DFT results

DFT (r2SCAN) run on B-for-Si substitution at plane 5, site 2 (4-fold coordinated by Si) in a-Ti0.50Si0.50-on-Si contact sample 20 finished: added volume ΔV from the dopant = -11.1 Å^3, residual ΔE after dopant removal = 0.00028 eV, magnitude of the residual volume change after removing the dopant = 0.13 Å^3
DFT (r2SCAN) run on P-for-Ge substitution at plane 2, site 1 (4-fold coordinated by Ge) in a-Ni0.50Ge0.50-on-Ge contact sample 3 finished: added volume ΔV from the dopant = -1.66 Å^3, residual ΔE after dopant removal = 0.00013 eV, magnitude of the residual volume change after removing the dopant = 0.25 Å^3